| compound | space group | functional | result |
|---|---|---|---|
| NaK2I3 | P-3m1 | DSH | computed band-gap energy 6.40 eV |
| V2NiSi2 | Immm | SevenNet-0 (machine-learned potential) | cell volume per atom 12.7 A^3/atom |
| TiTaSb | I4/mmm | vdW-DF3-opt2 | cell volume per atom 19.3 A^3/atom |
| NbAuAl | I4mm | PBEsol | orientationally averaged ρλ figure of merit 12.57 10⁻¹⁶ Ω m²; ρλ figure of merit for basal-plane transport 10.31 10⁻¹⁶ Ω m²; ρλ along the c-axis 22.38 10⁻¹⁶ Ω m²; VRH Poisson's ratio 0.335; v_L (polycrystal) 4.851 km s⁻¹; polycrystalline transverse sound velocity 2.414 km s⁻¹ |